We ran DFT (LDA) on Ta2O5 (space group Cmmm) (+1.5% uniaxial strain along [001]) and found that its energy relative to the unstrained cell is 6.824 meV/atom and its uniaxial stress, positive in tension is 10.72 GPa.

We ran PET-MAD-S 1.6 (machine-learned potential) on delta-TiH2 (space group Fm-3m) (+2.4% uniaxial strain along [111], other dimensions held) and found that its energy relative to the unstrained cell is 2.240 meV/atom and its uniaxial stress, positive in tension is 4.165 GPa.

We ran PET-OMat-S (machine-learned potential) on TaNb$_{3}$As$_{2}$P$_{2}$ (space group No. 8) (ε_[100] = +1.6%, uniaxial) and found that its energy relative to the unstrained cell is 2.501 meV/atom and its uniaxial stress, positive in tension is 2.942 GPa.

When Li$_{6}$O$_{2}$ClBr (space group No. 123) (ε_[001] = +1.2%, uniaxial) is calculated with DFT (LDA), the energy relative to the unstrained cell is 0.432 meV/atom and the uniaxial stress, positive in tension is 1.054 GPa.

When Ba2SrCaTi4O12 (space group I4/mmm) (-1% biaxial strain in the (110) plane) is calculated with PET-OMat-S (machine-learned potential), the energy relative to the unstrained cell is 2.525 meV/atom and the mean in-plane stress, positive in tension is -3.259 GPa.

When Sc2InGaO6 (space group R3) (+3% shear strain between [0001] and [11-20]) is calculated with MACE-MPA-0 (machine-learned potential), the energy relative to the unstrained cell is 2.289 meV/atom and the shear stress is 2.078 GPa.

When W$_{3}$MoO$_{12}$ (space group No. 123) (shear strain of +3.38% between the [100] and [001] directions) is calculated with DFT (r2SCAN), the energy relative to the unstrained cell is 3.552 meV/atom and the shear stress is 2.446 GPa.

We ran DFT-PBE on Co2Si-type dinickel germanide (shear strain of +6.75% between the [010] and [001] directions) and found that its energy relative to the unstrained cell is 5.802 meV/atom and its shear stress is 2.422 GPa.